DFT results

Within DFT-PBEsol, Ti2Rh5Cu2Al5 in #99 is found to have a N(E) within ~0.4 eV of EF of 0.496 states/eV per atom and a spin polarization around the Fermi energy of 1.47 %.